First-principles data

L21 GaHfCo2
functional: r²SCAN
logarithmic volume derivative of the magnetic moment: 1.76
B: 164 GPa

VTi4Ge3 [I4/mcm]
functional: r²SCAN
logarithmic volume derivative of the magnetic moment: 6.08
B: 144 GPa

AlFeZr [Imma]
functional: r²SCAN
logarithmic volume derivative of the magnetic moment: 1.57
B: 119 GPa

Ir6V7 [R-3m]
functional: r²SCAN
logarithmic volume derivative of the magnetic moment: 2.88
B: 246 GPa

Co2NiInN [P4/mmm]
functional: r²SCAN
logarithmic volume derivative of the magnetic moment: 1.15
B: 201 GPa

CeNiAs [P-6m2]
functional: r²SCAN
logarithmic volume derivative of the magnetic moment: 0.91
B: 99.4 GPa

GeV2O6 [P-1]
functional: r2SCAN+U
logarithmic volume derivative of the magnetic moment: 0.41
B: 132 GPa

SrMnAgP [P4/nmm]
functional: r²SCAN
logarithmic volume derivative of the magnetic moment: 0.47
B: 49.0 GPa

Mn2La2Ge2N [C2/m]
functional: r²SCAN
logarithmic volume derivative of the magnetic moment: 0.50
B: 79.7 GPa

LaMnCoC2 [I-4m2]
functional: r²SCAN
logarithmic volume derivative of the magnetic moment: 2.53
B: 153 GPa

ZnSc2YC [P4/mmm]
functional: r²SCAN
logarithmic volume derivative of the magnetic moment: -2.28
B: 90.0 GPa

Ta3O8 [Pmma]
functional: r²SCAN
logarithmic volume derivative of the magnetic moment: 0.41
B: 193 GPa

Ca6PS4 [Cmcm]
functional: r²SCAN
logarithmic volume derivative of the magnetic moment: 0.10
B: 52.4 GPa

V2WSi6 [C222]
functional: r²SCAN
logarithmic volume derivative of the magnetic moment: 21.3
B: 199 GPa

Pd5V4 [I4/mmm]
functional: r²SCAN
logarithmic volume derivative of the magnetic moment: 2.72
B: 165 GPa

MgTaCoRu [F-43m]
functional: r²SCAN
logarithmic volume derivative of the magnetic moment: 8.86
B: 177 GPa

NbMnFeGa [F-43m]
functional: r²SCAN
logarithmic volume derivative of the magnetic moment: 0.98
B: 142 GPa

VCuO3F [P-1]
functional: r²SCAN
logarithmic volume derivative of the magnetic moment: 0.01
B: 94.0 GPa

V2Nb5 [I4/mmm]
functional: r²SCAN
logarithmic volume derivative of the magnetic moment: 4.62
B: 146 GPa

FePdPtCu [I-4m2]
functional: r²SCAN
logarithmic volume derivative of the magnetic moment: 0.23
B: 200 GPa

AgNiLa6 [I4/mmm]
functional: r²SCAN
logarithmic volume derivative of the magnetic moment: 1.24
B: 35.6 GPa

ZnIr2Mg2 [P4/mbm]
functional: r²SCAN
logarithmic volume derivative of the magnetic moment: 2.18
B: 120 GPa

TiNiPtGa [I-4m2]
functional: r²SCAN
logarithmic volume derivative of the magnetic moment: 0.36
B: 192 GPa

Pt9MnMg2 [P4/mmm]
functional: r²SCAN
logarithmic volume derivative of the magnetic moment: 0.41
B: 212 GPa